* Langmuir–Hinshelwood step Ti(C2H5)Br3* + H* → TiBr3* + C2H6* on the Al-terminated (110) face of γ-TiAl: harmonic transition-state theory on r2SCAN+rVV10//rev-vdW-DF2 (remark: the same calculation in rev-vdW-DF2 missed its lab check on barriers; the energy of spin polarization is rev-vdW-DF2's; a much lower path may exist; the slab's lower magnetic state isn't used) log10(k_rev/s⁻¹) at 300 °C, per site at unit coverages 1.0
* W (110), bare, reaction Hf(MeCp)2Me(OMe) → C14H19HfO* + H* (by C-H scission; Hf(MeCp)2Me(OMe) = methoxo(methyl)bis(methylcyclopentadienyl)hafnium) at a full inhibitor layer of acetic acid (bound by AcOH → C2H3O2* + ½ H2; 7.4 per nm²), less one molecule per cell,, slab cell with a surface area of 1.48 nm²: optB88-vdW//r2SCAN+rVV10 (remark: not checked against measurements; an unconfirmed saddle) ΔETS (vs. separated reactants) 1.84 eV, activation energy Ea referenced to the adsorbed state 2.57 eV, ΔETS, inhibited minus uninhibited surface, each at its best site 4.07 eV
* near-interfacial Ge DB with three back bonds to Si in a stack of SiO2 on strain-relaxed (001) Si0.75Ge0.25, in the Si0.75Ge0.25, 0.6 Å away from interface 2: HSE06 (remark: one site in one model) spin-only total magnetic moment of the supercell, charge state -1 0.00 μB, Ge–Si bond length, the shortest bond of the Ge atom, in charge state -1 2.462 Å, atomic charge of Ge in the intrinsic atomic orbital basis, charge state -1 -0.33 e
* amorphous In-Ga-Zn oxide (In:Ga:Zn = 5:1:6), H atom (of a hydroxyl; nearest O at 0.998 and 1.73 Å; its O has Zn at 2.10 Å (which has 4 O), In at 2.28 Å (5 O), In at 2.36 Å (6 O)) at interstitial H (charge +1; as a hydroxyl; nearest metals Zn at 2.5 Å, In at 2.6 Å, In at 2.7 Å, In at 3.1 Å and Ga at 3.2 Å): HSE06 on r2SCAN geometries (remark: such values missed their lab check, which had only other elements; a learned potential made the glass) electric quadrupole coupling constant C_Q of the ²H nucleus 0.202 MHz, electric field gradient asymmetry parameter 0.05